DFT results

Task: estimate the r2SCAN result for a neutral Sr vacancy in SrAgO2 (P4/mmm) (32-atom cell).
Answer: mean outward shift of the defect site's first shell of neighbours 0.173 Å and largest shift of a host atom 0.193 Å

Q: What does r2SCAN give for a neutral tellurium vacancy (site 3 of 3) in La2SbTe3 (No. 129) (24-atom cell)?
A: The mean outward shift of the defect site's first shell of neighbours is 0.064 Å and the largest shift of a host atom is 0.204 Å.

Task: estimate the r2SCAN result for a neutral oxygen vacancy in calcite-type titanium borate (40-atom cell).
Answer: mean outward shift of the defect site's first shell of neighbours -0.138 Å and largest shift of a host atom 0.138 Å

Task: estimate the PBEsol result for a neutral Fe vacancy in Sc3FeC3 (Cmcm) (28-atom cell).
Answer: mean outward shift of the defect site's first shell of neighbours 0.120 Å and largest shift of a host atom 0.174 Å

Task: estimate the r2SCAN result for a neutral antimony-on-arsenic antisite defect in Al3AsGaSb3 (No. 156) (32-atom cell).
Answer: mean outward shift of the defect site's first shell of neighbours 0.119 Å and largest shift of a host atom 0.178 Å

Q: What does r2SCAN+D3(BJ) give for a neutral I vacancy (site 2 of 2) in I (Cmcm) (32-atom cell)?
A: The mean outward shift of the defect site's first shell of neighbours is -0.727 Å and the largest shift of a host atom is 0.919 Å.

Task: estimate the r2SCAN result for a neutral Co-on-Pd antisite in Sc3Co2Pd (P4/mmm) (24-atom cell).
Answer: mean outward shift of the defect site's first shell of neighbours -0.022 Å and largest shift of a host atom 0.038 Å

Q: What does r2SCAN give for a neutral Cu vacancy (site 4 of 5) in Pt4NiCu11 (Fmmm) (32-atom cell)?
A: The mean outward shift of the defect site's first shell of neighbours is -0.024 Å and the largest shift of a host atom is 0.037 Å.